Computed values

Compound  Functional  Remark  ΔE_form (ref. Al(s), CH4(g), NH3(g), H2(g)) [eV]
adsorbed Al(N(CH3)3) fragment on the mixed Al–Co-terminated (110) facet of CoAl  optB88-vdW//rev-vdW-DF2  the same calculation in rev-vdW-DF2 missed its lab check  0.52